Relaxed structures from a DFT study of an adlayer of MeCp on Al-terminated D023-ZrAl3(110)

They can include metastable forms and reference structures, such as a clean host or a free molecule. Learned potentials proposed many of the starting structures, and made any amorphous part.

A slab (Al66C42H49Zr18), relaxed in rev-vdW-DF2 with the first 48 atoms held:
175
Lattice="12.1265 0 0 -0.2084 12.1247 0 0 0 27.5" pbc="T T F"
Al 6.063 0 6
Al 0.993 1.01 6
Al 8.05 2.021 6
Al 2.979 3.031 6
Al 10.036 4.042 6
Al 4.966 5.052 6
Al -0.104 6.062 6
Al 6.952 7.073 6
Al 1.882 8.083 6
Al 8.938 9.094 6
Al 3.869 10.104 6
Al 10.925 11.114 6
Al 3.529 0.505 7.417
Zr 10.662 1.439 7.417
Zr 5.437 2.602 7.417
Al 0.444 3.537 7.417
Al 7.502 4.546 7.417
Zr 2.508 5.481 7.417
Zr 9.41 6.644 7.417
Al 4.416 7.579 7.417
Al 11.474 8.588 7.417
Zr 6.481 9.523 7.417
Zr 1.256 10.685 7.417
Al 8.389 11.62 7.417
Al 6.063 0 8.834
Al 0.993 1.01 8.834
Al 8.05 2.021 8.834
Al 2.979 3.031 8.834
Al 10.036 4.042 8.834
Al 4.966 5.052 8.834
Al -0.104 6.062 8.834
Al 6.952 7.073 8.834
Al 1.882 8.083 8.834
Al 8.938 9.094 8.834
Al 3.869 10.104 8.834
Al 10.925 11.114 8.834
Zr 3.451 0.581 10.25
Al 10.584 1.516 10.25
Al 5.515 2.525 10.25
Zr 0.522 3.46 10.25
Zr 7.423 4.623 10.25
Al 2.43 5.558 10.25
Al 9.488 6.567 10.25
Zr 4.495 7.502 10.25
Zr 11.396 8.665 10.25
Al 6.403 9.599 10.25
Al 1.334 10.608 10.25
Zr 8.467 11.543 10.25
Al -0.101 6.058 11.533
Al 3.883 10.122 11.538
Al 6.081 0.009 11.615
Al 0.976 0.985 11.617
Al 8.04 2.003 11.615
Al 10.023 4.044 11.649
Al 2.962 3.001 11.731
Al 4.988 5.049 11.715
Al 6.945 7.056 11.707
Al 1.885 8.089 11.664
Al 8.95 9.11 11.725
Al 10.908 11.097 11.723
Zr 10.67 1.441 13.009
Zr 2.507 5.486 12.987
Zr 9.424 6.673 13.025
Zr 6.485 9.521 13.023
Zr 1.265 10.685 13.019
Zr 5.432 2.577 13.123
Al 3.452 0.57 13.323
Al 0.485 3.508 13.282
Al 4.484 7.501 13.31
Al 7.48 4.592 13.351
Al 11.368 8.747 13.543
Al 8.528 11.501 13.501
Al -0.061 6.127 14.149
Al 3.874 10.068 14.153
Al 0.996 1.014 14.291
Al 8.193 2.015 14.312
Al 5.823 12.016 14.3
Al 10.167 4.117 14.453
Al 1.949 8.039 14.497
Al 4.87 5.056 14.596
Al 6.994 7.027 14.569
Al 2.867 3.125 14.675
Al 8.859 8.984 14.787
Al 11.089 11.235 14.921
H 5.26 2.56 15.256
C 6.02 1.746 15.579
C 7.247 2.229 16.237
H 7.491 3.293 16.189
H 1.052 2.988 16.308
H 4.512 0.279 16.361
H 8.94 4.475 16.426
H 0.985 9.066 16.378
C 5.508 0.713 16.455
C 10.01 4.211 16.514
C 6.139 6.79 16.545
H 5.833 7.842 16.513
C 1.848 8.396 16.542
H 2.079 0.474 16.599
H 11.839 0.62 16.633
H 10.001 1.951 16.617
C 2.103 2.759 16.58
C 5.108 5.729 16.616
H 9.327 10.435 16.589
H 4.045 6.003 16.663
C 8.961 9.404 16.776
H 3.483 9.962 16.884
C 10.345 2.886 17.047
C 11.279 11.738 16.951
C 2.311 1.402 17.12
H 0.721 6.541 17.201
C 3.029 9.009 17.178
H 6.84 10.03 17.269
C 10.725 5.152 17.392
H 10.587 6.233 17.358
C 7.216 6.357 17.368
C 1.553 7.225 17.368
H 10.965 8.505 17.371
H 1.2 10.807 17.39
C 7.375 1.526 17.468
C 5.632 4.742 17.503
H 8.153 6.893 17.51
C 6.321 0.629 17.616
H 2.507 4.725 17.619
C 9.923 8.692 17.633
C 7.747 9.525 17.603
H 9.438 0.263 17.712
C 2.582 3.642 17.655
C 0.208 11.06 17.75
H 5.11 3.826 17.775
C 10.184 11.918 17.934
C 6.898 5.125 17.971
C 11.212 3.031 18.097
H 8.136 1.737 18.217
C 3.419 8.238 18.25
C 2.869 1.49 18.363
C 11.412 4.441 18.351
C 2.493 7.137 18.361
H 11.684 2.22 18.657
C 3.045 2.887 18.704
H 8.65 4.03 18.671
H 4.936 11.315 18.705
C 7.996 8.965 18.825
C 9.345 8.439 18.851
H 5.207 9.258 18.882
C 5.791 11.985 18.858
H 3.137 0.65 19.005
C 7.692 4.432 19.034
C 11.895 10.879 19.024
H 2.558 6.365 19.128
H 5.195 7.52 19.226
C 4.566 8.425 19.185
H 6.648 11.391 19.205
C 10.552 11.426 19.152
H 7.114 3.606 19.473
H 0.203 6.034 19.495
C 0.01 4.957 19.553
H 5.726 0.557 19.669
H 0.967 4.432 19.691
H 7.306 8.903 19.668
H 7.933 5.141 19.843
H 0.335 10.414 19.834
C 3.623 3.374 19.997
H 3.695 4.471 20.023
H 9.769 6.673 20.024
C 9.97 7.758 20.026
H 11.062 7.887 20.025
H 4.637 2.971 20.164
H 4.212 8.618 20.212
H 8.779 11.933 20.264
C 9.777 11.502 20.427
H 11.538 4.773 20.463
H 3.011 3.051 20.855
H 9.648 10.511 20.89
H 9.577 8.157 20.975
H 10.51 0.009 21.165
